{"compound": "ZnBe4Se5", "space_group": "R3m", "method": "r²SCAN", "formation energy [eV/atom]": -0.89}
{"compound": "Li6NiZn2Ge3", "space_group": "Imm2", "method": "r²SCAN", "formation energy [eV/atom]": -0.37}
{"compound": "Al3O3N", "space_group": "#166", "method": "r²SCAN", "formation energy [eV/atom]": -2.77}
{"compound": "PbHgSnTe3", "space_group": "#160", "method": "r²SCAN+rVV10", "formation energy [eV/atom]": -0.28}